Calculations on Ag5Cd2 (P-1) (on the lattice of Ag5Zn2) with GGA-PBEsol yield a DOS within ~0.2 eV of E_F of 0.265 states/eV per atom.
With PET-OMat-S (machine-learned potential), we obtain for TiZr2C2 (Immm) (+1% biaxial strain in the (001) plane) a volume per atom of 15 Å³ per atom.